Crystal  Symmetry  Functional  Average volume per atom [Å3/atom]
Pb3CdTe4  R-3m  HSE06  32.8
SrCaO4  C2/m  SevenNet-0+D3(BJ) (machine-learned potential)  13.9
HfNi7As2  I4/mmm  PBEsol  12.8
CaLa2Pt2  P4/mbm  PBEsol  25.5
In3Ga  Pm-3m  r2SCAN  24.2
CaMgTi4O8  Amm2  BEEF-vdW  10.6
NaCaP  F-43m  PBEsol  25.2
La4Ir2Rh  C2/m  PET-OMat-S (machine-learned potential)  29.0
Zr6NbBi  Amm2  vdW-DF3-opt2  22.0
Ag3Cu  P-6m2  PBEsol  15.5
Rb2TeCl2Br4  I4/m  r2SCAN  34.0
Rh2NiAl3  P2/m  HSE06  12.8